formula & space group & system & measured & functional & remark & result \\
\hline
Ge$_{3}$STe$_{2}$ & #8 & - & - & optB88-vdW & - & lowest q = 0 optical phonon frequency ν$_{opt}$ (minus sign if imaginary) 51.11 cm^-1 \\
RuIrNi$_{4}$Al$_{2}$C & #123 & - & - & PBEsol+DMFT & - & long-time d-shell moment in the paramagnet (maximum over sites) 0.149 μB; instantaneous d-shell moment (maximum over sites) 1.486 μB; ratio of the quasiparticle effective mass to the band mass 1.320 \\
CsCrSe2 & R-3m & - & - & PET-OMat-S (machine-learned potential) & - & volume per atom 26.8 Å³/atom \\
iridium diboride (IrB$_{2}$) & #59 & - & - & GGA-PBEsol & - & mean density of states in a window of roughly ±0.2 eV centred on E$_{F}$ 0.271 states/eV per atom \\
Fe$_{3}$Pt & #10 & - & - & PET-OMat-S (machine-learned potential) & - & formation enthalpy -0.06 eV atom⁻¹ \\
Ga$_{2}$AlB$_{2}$P$_{5}$ & #160 & - & - & r²SCAN & - & lattice constant a 3.604 Å; c 44.76 Å; mass per unit volume 3.393 g/cm³; average nearest-neighbor distance 2.137 Å; smallest first-neighbour distance of gallium 2.271 Å; longest Ga bond length in the first coordination shell 2.333 Å \\
Sr$_{2}$PtNiO$_{6}$ & #148 & (11$\bar{2}$0) plane strained biaxially by -0.5% & - & r²SCAN & doubtful: the gap is so narrow that the bands may be crossed or inverted & computed electronic band gap 0.07 eV \\
Ba5Sb2OS & P4/mmm & - & - & MVS & - & computed electronic band gap 1.20 eV \\
Ta$_{2}$MoS$_{4}$Se$_{2}$ & #187 & (0001) plane strained biaxially by -1.5% & - & rev-vdW-DF2 & - & volume per atom 19.7 Å³/atom \\
AgCN & R3m & -0.5% biaxial strain in the (11-20) plane & - & HSE06+D3 & - & volume per atom 20.1 Å³/atom \\
U$_{2}$PN$_{2}$ & #164 & - & - & GGA-PBEsol & doubtful: the cells may be in different spin or electronic states, so their differences needn't come from the stated change & elastic stiffness constant C$_{44}$ 122.1 GPa \\
GaIn$_{4}$AsSb$_{4}$ & #160 & [0001] axis strained by +1.5%, remaining dimensions unchanged & - & r²SCAN & - & average nearest-neighbor distance 2.760 Å; smallest first-neighbour distance of indium 2.670 Å; longest In bond length in the first coordination shell 2.855 Å \\
C$_{4}$H$_{6}$N$_{4}$O$_{4}$ & #148 & pressurized to 6 GPa & - & HSE06+D3(BJ) & - & computed electronic band gap 4.04 eV \\
Hf$_{3}$MoC$_{4}$ & #139 & - & - & HSE & - & formation enthalpy -0.73 eV atom⁻¹ \\
Nb$_{2}$TiVO$_{8}$ & #65 & - & - & HSE & doubtful & computed electronic band gap 0.37 eV \\
BaGaGeF & #129 & - & - & SCAN & doubtful: it includes the strain energy of another functional's geometry & formation enthalpy -1.85 eV atom⁻¹ \\
Zn2InPN4 & I-4 & - & - & v2-sregTM & - & effective mass of electrons 0.24 m₀ \\
Ir4As4TeS3 & R3 & - & - & MACE-MPA-0+D3(BJ) (machine-learned potential) & - & volume per atom 17.2 Å³/atom \\
In$_{4}$Hf$_{2}$SiO$_{12}$ & #1 & - & - & SCAN & doubtful: it includes the strain energy of another functional's geometry & formation enthalpy -2.59 eV atom⁻¹ \\
Mg$_{6}$Si$_{2}$NF & #225 & (111) plane strained biaxially by +0.8% & - & GGA-PBEsol & - & computed electronic band gap 0.00 eV \\
K4Ta3NbO12 & Im-3m & - & - & MACE-MPA-0 (machine-learned potential) & - & longitudinal sound speed in the polycrystalline material 7.150 km s⁻¹; transverse wave speed c$_{T}$ in a polycrystalline solid 4.206 km s⁻¹; Θ$_{D}$ (elastic) 587.9 K \\
GaAsS4 & I-4 & - & - & HISS+SOC & without LO-TO splitting & ω$_{max}$(Γ) 444 cm^-1 \\
C6H18Cr2N12 & R-3 & at 1 GPa & - & LDA & doubtful & effective mass of electrons 4.75 m₀ \\
Y$_{2}$S$_{2}$Te & #71 & - & - & LDA & - & computed E$_{g}$^dir 1.959 eV \\
Cs$_{2}$HfBr$_{5}$I & #107 & - & - & HSE & - & computed electronic band gap 3.71 eV \\
21H-carborundum & - & biaxially strained by +3% in the (0001) plane, cell otherwise fixed & unstrained SiC (hexagonal, P63mc): band gap 3.0 eV (293 K) & r²SCAN+D3(BJ) & - & computed electronic band gap 1.84 eV \\
Ti4Ru3Al & Pmmm & - & - & MACE-MPA-0 (machine-learned potential) & - & lowest q = 0 optical phonon frequency ν$_{opt}$ (minus sign if imaginary) 77.13 cm^-1 \\
ZrPt$_{2}$Si$_{2}$ & #139 & - & - & MS1 & - & mean density of states in a window of roughly ±0.2 eV centred on E$_{F}$ 0.644 states/eV per atom \\
ordered CuGa$_{0.2}$Al$_{0.8}$ & #123 & - & - & GGA-PBEsol & - & volume per atom 13.1 Å³/atom \\
Hg3SSe2 & P3m1 & - & - & r²SCAN & - & mass per unit volume 7.693 g/cm³; average nearest-neighbor distance 2.631 Å; lattice constant a 4.316 Å; c 21.18 Å; average nearest-neighbor distance at the 4-coordinate Hg site 2.646 Å \\
FeSnPb & #46 & alternating spin-up and spin-down (001) planes & - & GGA-PBEsol & - & volume per atom 19.5 Å³/atom \\
PtCu$_{2}$Al$_{3}$ & #123 & - & - & r²SCAN & - & mass per unit volume 8.261 g/cm³; average nearest-neighbor distance 2.595 Å; lattice constant a 3.098 Å; c 8.441 Å; average nearest-neighbor distance at the 10-coordinate Pt site 2.675 Å \\